First-principles data

H-terminated Si(110) (one H per top Si atom) with 4.8 HF per nm² adsorbed (1.25 nm^2 surface supercell) was studied in r²SCAN+rVV10 (remark: a rebuilt layer, which a real surface needn't reach; from a provisional projection), where its mean ICOHP of the intact back bonds to Si before the modification (surface Si bonded to 1 H of the added atoms) equals -5.53 eV and its mean ICOHP of the intact back bonds to Si after the modification (surface Si bonded to 1 H of the added atoms) equals -5.61 eV.